r²SCAN gives Hf₂Nb₃N₅ (R3̄m) (at 20 gigapascals) a ΔV/V_0 of -5.709 %.
GGA-PBE gives Ti₂AlC MAX phase (at 6 gigapascals) a ΔV/V_0 of -3.935 %.
GGA-PBE predicts that NaLaZr₂O₆ (P4/mmm) (at 12 gigapascals) has a ΔV/V_0 of -6.465 %.
GGA-PBEsol gives paraelectric lithium niobate (at 3 gigapascals) a ΔV/V_0 of -1.869 %.
GGA-PBEsol gives scandium aluminate (I4/mcm) (at 8 gigapascals) a ΔV/V_0 of -3.527 %.
PBE+D3(BJ) predicts that W₂O₃Se₃ (Cmm2) (at 2 gigapascals) has a ΔV/V_0 of -10.53 %.
GGA-PBEsol gives lithium bismuthate (R3̄c) (at 8 gigapascals) a ΔV/V_0 of -5.846 %.
GGA-PBE gives Ag₂Cu₃NiSn₂ (R3m) (at 3 gigapascals) a ΔV/V_0 of -2.817 %.
GGA-PBE predicts that Hf₅NbCN₅ (P3m1) (at 16 gigapascals) has a ΔV/V_0 of -5.204 %.
GGA-PBEsol predicts that TaCr₂ (P6₃/mmc) (at 20 gigapascals) has a ΔV/V_0 of -6.474 %.
r2SCAN+D3(BJ) gives InBN₂ (R3) (at 2.5 gigapascals) a ΔV/V_0 of -3.060 %.
GGA-PBEsol gives HfZr₂NbO₈ (R3̄m) (at 5 gigapascals) a ΔV/V_0 of -1.801 %.
GGA-PBE predicts that CuCdS₂ (P4̄m2) (at 6 gigapascals) has a ΔV/V_0 of -7.528 %.
r²SCAN predicts that ThRh₂ (P6₃/mmc) (at 6 gigapascals) has a ΔV/V_0 of -3.503 %.
GGA-PBE predicts that MgRuP2 (R3m) (at 1 GPa) has a ΔV/V_0 of -1.196 %.
GGA-PBEsol gives SrTi₂SnS₆ (P4/mmm) (at 6 gigapascals) a ΔV/V_0 of -6.066 %.
PBE+D3(BJ) gives MoReS₂Se₂ (P3m1) (at 4.5 gigapascals) a ΔV/V_0 of -6.166 %.
GGA-PBE predicts that CdMnO₂ (R3̄m) (at 10 gigapascals) has a ΔV/V_0 of -5.953 %.
GGA-PBEsol predicts that rhombohedral BiAlO3 (R3c) (at 10 GPa) has a ΔV/V_0 of -6.002 %.
GGA-PBEsol gives Hf₅SiN₈ (R3̄m) (at 5 gigapascals) a ΔV/V_0 of -2.086 %.
GGA-PBE predicts that PbHgSe₂ (R3̄m) (at 6 gigapascals) has a ΔV/V_0 of -9.037 %.
PBE+D3(BJ) predicts that hafnium ditelluride (P3̄m1) (at 8 gigapascals) has a ΔV/V_0 of -13.93 %.
GGA-PBE gives CsPt2Se3 (R-3m) (at 2 GPa) a ΔV/V_0 of -7.356 %.
GGA-PBEsol gives ordered W₀.₄Mo₀.₆ (R3̄m) (at 2.5 gigapascals) a ΔV/V_0 of -0.900 %.